Computed values

HSE06 on r2SCAN geometries gives an O atom (bonded to 3 In and 1 Zn at 1.97 to 2.24 Å) in amorphous InGaZnO4 of low density (5.53 g/cm³) (defect-free, quenched sample 7) (remark: such values missed their lab check; a learned potential made the glass) a quadrupole coupling C_Q of ¹⁷O of -2.45 MHz.
LAK on r2SCAN geometries gives an O atom (bonded to 3 In and 1 Zn at 1.91 to 2.25 Å) in In-Ga-Zn oxide (amorphous, 4:2:3 metal atomic ratio) (melt-quench model no. 6, without defects) (remark: such values missed their lab check; a learned potential made the glass) a quadrupole coupling C_Q of ¹⁷O of 1.86 MHz.
LAK on r2SCAN geometries gives an O atom (bonded to 3 Ga; 2.57 Å from the defect) at an O vacancy (charge 0; the missing O was bonded to 4 Ga; nearest metals Ga at 1.8 Å, Ga at 2.1 Å, Ga at 2.3 Å, Ga at 2.3 Å and Ga at 3.2 Å) in amorphous indium-gallium oxide (1:2 In:Ga) (remark: such values missed their lab check; a learned potential made the glass) a quadrupole coupling C_Q of ¹⁷O of 5.89 MHz.
LAK on r2SCAN geometries predicts that an O atom (bonded to 1 Ga and 3 Zn; 2.24 Å from the defect) at an O vacancy holding two H (charge 0; as two H on metals; the missing O was bonded to 1 Ga and 3 Zn; nearest metals Ga at 1.9 Å, Zn at 2.0 Å, Zn at 2.0 Å, Zn at 2.3 Å and Ga at 3.4 Å) in In-Ga-Zn oxide (amorphous, 1:3:6 metal atomic ratio) (remark: such values missed their lab check; a learned potential made the glass) has a quadrupole coupling C_Q of ¹⁷O of 1.79 MHz.